Compound  Space group  System  measured  Functional  Remark  Result
In2SeS  Cm, no. 8  +2% uniaxial strain along [010], other dimensions held  -  r2SCAN+D4  -  calculated band gap 1.50 eV
Cs2HfBrI5  I4mm, no. 107  -  -  r2SCAN+SOC  doubtful  mean electron mass 1.32 m_e
LaSbO4  I41/a, no. 88  -  -  AM05  doubtful  hole mass (harmonic mean over directions) 3.909 m_e
CsRb2At3  P-3m1, no. 164  +1% biaxial strain in the (0001) plane  -  LDA  -  volume 51.1 Å³/atom
Sr3InO  Pm-3m, no. 221  on the lattice of Ba3InO  -  PBEsol  doubtful  lowest optical phonon at the zone centre (negative if imaginary) -29.85 cm⁻¹
MgRh5  R32, no. 155  +1.2% biaxial strain in the (0001) plane  -  HSE12s  -  calculated band gap 0.00 eV
Ge3Si  Pmma, no. 51  +3% biaxial strain in the (010) plane  -  GFN1-xTB (tight binding)  -  lowest optical phonon at the zone centre (negative if imaginary) 56.72 cm⁻¹
ZnSe  P3m1, no. 156  +2% biaxial strain in the (0001) plane  unstrained ZnSe (F-43m): band gap 2.67 eV (300 K, direct)  r²SCAN  -  calculated band gap 1.71 eV
AlInTe2  I222, no. 23  -  -  HSE06  -  volume 30.6 Å³/atom
Ti6PtAu  Pm-3, no. 200  -  -  PBEsol  -  volume 15.7 Å³/atom
LiScSn2O6  R3, no. 146  on the lattice of LiAlSn2O6  -  HSE06  -  calculated smallest direct gap 5.039 eV
Cd6ZnTe7  R3m  -  -  PET-OMat-S (machine-learned potential)  without LO-TO splitting  top optical phonon 171 cm-1